First-principles data

Within DFT-r2SCAN, AlGa₂N₄Sc in P4̄m2, tetragonal is found to have a CBM effective mass of 0.31 m₀.

Within DFT-PBE, zinc-blende CdTe in F-43m (-1.2% biaxial strain in the (001) plane) is found to have a CBM effective mass of 0.05 m₀. Experiment gives unstrained CdTe (cubic, F-43m) an electron mass of 0.096 m_e.

AlGa₂N₃ in I4̄m2, tetragonal was studied in DFT (LDA), where its CBM effective mass equals 0.23 m₀.

Within DFT-PBEsol, Li₄NP₃Zn₄ in P4̄3m, cubic (remark: doubtful: the gap is so narrow that the bands may be inverted) is found to have a CBM effective mass of 0.09 m₀.

GeC in R-3m (+2.4% uniaxial strain along [0001]) was studied in GLLB-SC, where its CBM effective mass equals 0.30 m₀.

Within DFT-PBE, AlInN₃Sc in P3m1, trigonal is found to have a CBM effective mass of 0.54 m₀.

Within DFT-PBE, ordered Mg₀.₅Zn₀.₅Se in P3m1, trigonal is found to have a CBM effective mass of 0.14 m₀.

Within WC, NaCl-type strontium monoselenide (+1.5% strain along the [001] axis, no transverse cell relaxation) (remark: doubtful) is found to have a CBM effective mass of 0.38 m₀.

fluorite-type strontium difluoride (-0.75% (110) biaxial strain) was studied in DFT-PBEsol, where its CBM effective mass equals 0.51 m₀.

beta-SrCN2 in R-3m (-1.6% biaxial strain in the (0001) plane) was studied in DFT-PBEsol, where its CBM effective mass equals 0.58 m₀.

Al3PAsSb in Imm2 was studied in DFT-PBEsol (remark: doubtful), where its CBM effective mass equals 0.33 m₀.

spinel zinc orthosilicate was studied in RPBE, where its CBM effective mass equals 0.29 m₀.

Te₂TlY in R3̄m, rhombohedral was studied in DFT-PBEsol (remark: doubtful: the gap is so narrow that the bands may be inverted), where its CBM effective mass equals 0.55 m₀.

Within DFT-r2SCAN, zinc-blende beryllium monosulfide in F4̄3m, cubic (uniaxially strained by +2.4% along [111]) is found to have a CBM effective mass of 0.37 m₀.

Within DFT-PBEsol, BInN₂ in P4̄m2, tetragonal is found to have a CBM effective mass of 0.16 m₀.

cubic perovskite rubidium trifluorozincate (cell parameters taken from KZnF₃) was studied in DFT-r2SCAN, where its CBM effective mass equals 0.44 m₀.

Within GLLB-SC, akimotoite (magnesium metasilicate) in R3̄, rhombohedral is found to have a CBM effective mass of 0.44 m₀.

Within DFT-PBEsol, KMgP in P4/nmm is found to have a CBM effective mass of 0.20 m₀.

Within GFN1-xTB (tight binding), boron nitride in Fmm2, orthorhombic is found to have a CBM effective mass of 0.95 m₀.

Within vdW-DF-C09, sodium azide in R3̄m, rhombohedral (initial symmetry R3̄m) is found to have a CBM effective mass of 1.55 m₀.

Within GLLB-SC, GaN₂Y in P3m1, trigonal (-3% (0001) biaxial strain) is found to have a CBM effective mass of 0.21 m₀.

AlBNP in P3m1 was studied in rSCAN, where its CBM effective mass equals 0.42 m₀.

Within DFT-r2SCAN, cristobalite-type boron arsenate is found to have a CBM effective mass of 0.67 m₀.

ordered CdS₀.₅Se₀.₅ in P4̄m2, tetragonal (biaxially strained by -2.4% in the (001) plane, cell otherwise fixed) was studied in DFT-PBEsol, where its CBM effective mass equals 0.08 m₀.

Within LDA (VWN), 1T-stannic sulfide is found to have a CBM effective mass of 0.36 m₀.

Within DFT-r2SCAN, B₂NP in P4̄m2, tetragonal (-1.5% (001) biaxial strain) is found to have a CBM effective mass of 0.41 m₀.

caesium silver antimony chloride double perovskite (pressure: 4 GPa) was studied in DFT (LDA), where its CBM effective mass equals 0.34 m₀.

Within DFT (LDA), MgZnO2 in P3m1 (+4.5% uniaxial strain along [0001]) is found to have a CBM effective mass of 0.25 m₀.

Within DFT-PBEsol, burnt lime (pressure: 12 GPa) is found to have a CBM effective mass of 0.52 m₀. In experiments on CaO (phase not stated) at ambient pressure, the electron mass is 0.68 m_e (700 to 800 K, polaron, Hall mobility).

ordered Sc₀.₅Al₀.₅N in P4̄m2, tetragonal (+0.75% (100) biaxial strain) was studied in DFT-PBEsol, where its CBM effective mass equals 0.62 m₀.

antifluorite dilithium selenide (uniaxially strained by -1.6% along [001]) was studied in DFT-PBEsol, where its CBM effective mass equals 0.37 m₀.

zinc germanium dinitride in R3̄m, rhombohedral (-1.2% (0001) biaxial strain) was studied in DFT-PBEsol, where its CBM effective mass equals 0.39 m₀.